Computed values

| Crystal | Symmetry | Case | Method | Calculated maximum gap around the Fermi energy [eV] | Calculated energy gap between occupied and unoccupied states [eV] | experiment |
|---|---|---|---|---|---|---|
| Al2Se3 | #109 | point defect In_Al, 1 of 16 replaced | HISS | 3.669 | 3.669 | undoped Al2Se3 (defect wurtzite, P63mc): band gap 3.1 eV (300 K) |
| Ni6V6O20Cl | #5 | - | AM05 | 0.363 | 0.000 | - |